r²SCAN+rVV10 run on Zn5In2Te8 in I-4m2 finished: magnetization M = 0.00 Bohr magnetons per atom